Computed values

Compound; Space group; Case; Method; Result; experiment
Cu2Ti5O11; No. 2; -; r²SCAN; "modulus of rigidity (G) 31 GPa; Young's modulus E 79 GPa"; -
Y6Cu16Al7; No. 225; -; r²SCAN; "crystal density 6.25 g cm⁻³; E_compound − E_competing phases -4 meV per atom; cohesive energy (E_coh) 4.26 eV/atom; N(E_F) 0.43 per eV per atom"; -
Cu6TeS2; Fd-3m; -; r²SCAN+rVV10; volume per atom 16.1 Å3/atom; -
Cu4CdZnGe2O8; P2; -; r²SCAN; magnetic moment 0.00 μ_B/atom; -
Pt2Ti13N12; P-3m1; (0001) surface; r²SCAN; workfunction 4.32 eV; -
zinc silicon diphosphide (ZnSiP2); No. 29; -; HSE06; "calculated smallest direct gap 2.18 eV; crystal density 3.38 g cm⁻³; E_compound − E_competing phases -144 meV per atom"; ZnSiP2 (I-42d): smallest direct gap = 2.96 eV (300 K, electroreflectance), density = 3.39 g/cm³ (X-ray)
Mg4Cd4Zn7GeSe16; No. 82; -; HSEsol; volume per atom 25.0 Å3/atom; -
Sr3Ru3O13; No. 2; -; r²SCAN; volume per atom 14.3 Å3/atom; -